First-principles data

formula & system & functional & highest Hirshfeld spin population on any one OMe ligand & Hirshfeld fragment spin population of acac \\
\hline
gaseous Si(OMe)3(acac)⁻ & doublet, anion of: (acetylacetonato)trimethoxysilane & ωB97X-D3(BJ) & 0.01 & 0.96 \\